formula, case, method, remark, binding energy (positive if they attract) (Al_La(0) + O_i(+2) → Al_La–O_i(+2)) [eV]
A-lanthanum(III) oxide, defect pair of a substitutional Al impurity at the La site and a native O interstitial, DFT-HSE06, the host may rearrange around Al_La–O_i(+2); the host may rearrange around O_i(+2), 0.47